Ag₂BaSe₂ (P3̄m1) | hybrid DFT (HSE06) | density 6.313 g/cm³ | mean distance to the nearest neighbour 2.865 Å | lattice constant a 4.557 Å | lattice constant c 7.473 Å | mean distance from the Ba site to its 6 nearest neighbours 3.252 Å
Sc2InGa2N5 (I4mm), on the lattice of Sc2InAl2N5 | DFT-PBEsol | calculated band gap 0.62 eV
GeO₄Ti (I4̄m2), -2% biaxial strain in the (001) plane | rigid-ion Morse (force field) | volume 10.7 Å³/atom
LaPt₂ScZn (I4̄m2), +3% biaxial strain in the (001) plane | AM05 (remark: without LO-TO splitting) | highest zone-center phonon frequency 246 cm-1
Ca3La3Rh3PdPt2 (C2) | optB88-vdW (remark: doubtful: it includes the strain energy of another functional's geometry) | formation energy -0.87 eV/atom
BeCd4Se5 (I-4), at 2 GPa | DFT-PBEsol | calculated smallest direct gap 1.030 eV
Cd₆SSe₄Te (P3m1) | PET-MAD-S 1.6 (machine-learned potential) | elastic constant C44 12.97 GPa | Poisson's ratio (Hill average) 0.354 | longitudinal speed of sound in a polycrystal 3.531 km/s | transverse speed of sound in a polycrystal 1.680 km/s | elastic Debye temperature 182.7 K
La₄Sc (R3̄m), at 2 GPa | DFT (r2SCAN) | lattice constant a 3.580 Å | lattice constant c 43.23 Å | density 6.237 g/cm³ | mean distance to the nearest neighbour 3.459 Å
Ag₄NiRh (I422) | hybrid DFT (HSE06) | density of states within about 0.2 eV of the Fermi level 0.274 states/eV per atom | spin polarisation near the Fermi level -20.38 % | largest spin moment on one atom 1.164 μB
Cs2Rb2NaAg3S4 (Fmm2) | DFT (r2SCAN) | calculated smallest direct gap 1.612 eV
Zn2GaPN4 (I-4) | PET-MAD-S 1.6 (machine-learned potential) | shear modulus (Hill average) 107.6 GPa | Young's modulus (Hill average) 271.3 GPa | elastic constant C11 282.2 GPa | elastic constant C12 134.7 GPa | elastic constant C13 149.0 GPa | elastic constant C33 270.0 GPa
CuInSe₃Zn (Cm) | DFT (LDA) | volume 22.7 Å³/atom